First-principles data

When gaseous SnCl2 (name: tin dichloride) is calculated with binary-encounter-Bethe (BEB) theory on G0W0 levels//ωB97X-D3(BJ) (remark: not checked against measurements), the total electron-impact ionization cross section at 12 eV is 0.422 Å², the total electron-impact ionization cross section at 15 eV is 2.35 Å², the total electron-impact ionization cross section at 20 eV is 5.32 Å², the total electron-impact ionization cross section at 30 eV is 8.86 Å², the total electron-impact ionization cross section at 50 eV is 11.2 Å² and the total electron-impact ionization cross section at 70 eV is 11.3 Å².

We ran binary-encounter-Bethe (BEB) theory on G0W0 levels//ωB97X-D3(BJ) on gaseous FCO (name: fluoroformyl radical) (remark: not checked against measurements) and found that its total electron-impact ionization cross section at 12 eV is 0.0205 Å², its total electron-impact ionization cross section at 15 eV is 0.122 Å², its total electron-impact ionization cross section at 20 eV is 0.619 Å², its total electron-impact ionization cross section at 30 eV is 1.88 Å², its total electron-impact ionization cross section at 50 eV is 3.26 Å² and its total electron-impact ionization cross section at 70 eV is 3.83 Å².

We ran binary-encounter-Bethe (BEB) theory on G0W0 levels//ωB97X-D3(BJ) on gaseous WCl5(NHMe) (name: pentachloro(methylamido)tungsten) (remark: not checked against measurements) and found that its total electron-impact ionization cross section at 12 eV is 0.803 Å², its total electron-impact ionization cross section at 15 eV is 4.32 Å², its total electron-impact ionization cross section at 20 eV is 11.1 Å², its total electron-impact ionization cross section at 30 eV is 20.1 Å², its total electron-impact ionization cross section at 50 eV is 26.9 Å² and its total electron-impact ionization cross section at 70 eV is 28.0 Å².

We ran binary-encounter-Bethe (BEB) theory on G0W0 levels//ωB97X-D3(BJ) on gaseous GaF3(py) (name: trifluoro(pyridine)gallium) (remark: not checked against measurements) and found that its total electron-impact ionization cross section at 12 eV is 0.0899 Å², its total electron-impact ionization cross section at 15 eV is 1.06 Å², its total electron-impact ionization cross section at 20 eV is 4.31 Å², its total electron-impact ionization cross section at 30 eV is 9.95 Å², its total electron-impact ionization cross section at 50 eV is 15.7 Å² and its total electron-impact ionization cross section at 70 eV is 17.6 Å².